Calculated properties

Compound  Symmetry  System  Theory  Remark  Energy of formation [eV]
trigonal SnPtS4  #164  V_S[0] center (site 1 of 4), 36-atom cell, from the pure elements  PET-OMat-S+D3(BJ) (machine-learned potential)  -  1.8
trigonal Hf5ZrC2N4  #164  V_Hf[0] center (site 1 of 3), 36-atom cell, from the pure elements  SevenNet-l3i5 (machine-learned potential)  -  2.6
monoclinic MgZrTa2O8  #3  V_Ta[0] center (site 1 of 2), 24-atom cell, from the pure elements  HSE06  doubtful: it includes the strain energy of another functional's geometry  18.7
La3Y2Sn3  P63/mcm  neutral La vacancy, 32-atom cell, from the pure elements  HSE06  doubtful: it includes the strain energy of another functional's geometry  3.1
orthorhombic NbRuAu  #63  V_Nb[0] center, 36-atom cell, from the pure elements  SevenNet-l3i5 (machine-learned potential)  -  2.4
ScMn4Al8  I4/mmm  neutral Al-on-Mn antisite, 26-atom cell, from the pure elements  BLYP  doubtful: it includes the strain energy of another functional's geometry  0.7
triclinic HfSnPt2S8  #1  Cu_i[0] center, 24-atom cell, from the pure elements  rVV10  -  0.5
orthorhombic In2Ga3Al2Sb7  #44  Al_i[0] center, 28-atom cell, from the pure elements  r²SCAN  doubtful  2.4
tetragonal MnFe6Co  #139  V_Fe[0] center (next to 2 Co, 4 Fe and 2 Mn), 32-atom cell, from the pure elements  r²SCAN  -  1.8
tetragonal RuCu2Al3  #123  C_i[0] center, 24-atom cell, from the pure elements  PET-MAD-S 1.6 (machine-learned potential)  doubtful  2.7
monoclinic YSc5AlN7  #8  V_Sc[0] center (site 4 of 5), 42-atom cell, from the pure elements  PBEsol  -  9.4
orthorhombic Ti4Nb3Pd  #47  V_Pd[0] center, 32-atom cell, from the pure elements  BEEF-vdW  doubtful: it includes the strain energy of another functional's geometry  3.0